Crystal	Case	Functional	Remark	Co-C separation at the saddle point for the dissociating bond [Å]	Magnitude of the TS imaginary frequency with the slab atoms held fixed [cm-1]	q_ads(TS), net Bader charge [e]	ZPE(TS) − ZPE(reactant state) [eV]
reaction Co(Cp)* → Co* + (Cp)* on Al/Co-terminated CoAl(110)	-	rev-vdW-DF2	a much lower path may exist; DFT didn't follow the whole path	2.05	36	-0.85	-0.10
Co(C₂H₄)Cl* → CoCl* + C₂H₄* on Co(0001)	-	rev-vdW-DF2	-	2.64	41	-0.47	0.01
reaction Co(CO)* → Co* + CO* on Co/Si-terminated CoSi(100) precovered with 9.4 SiCl per nm²	surface cell area 1.17 nm²	rev-vdW-DF2	the barrier may be too high, as the path starts above the reactants' lowest state; the layer rearranges into a higher form than its reference, and a lower one may exist	2.81	102	0.16	-0.08